Computed values

vacancy-compensated Ca-doped Hf0.5Zr0.5O2 (monoclinic, P21/c) with 3.12% Ca on cation sites and 1.56% vacancies on O sites (on a (111) polar-phase template at -1% epitaxial strain, in its own energetically favored orientation, one Zr16Hf15CaO63 quasirandom configuration) was studied in HSE06 on r²SCAN+rVV10 geometries (remark: not checked against measurements; the monoclinic phase is strongly distorted), where its theoretical band gap (counting any defect levels) equals 5.40 eV.